First-principles data

MN12-SX run on MgCd₂Te₃ (space group Cc, monoclinic), -0.5% [010] uniaxial strain finished: calculated E_gap = 2.08 eV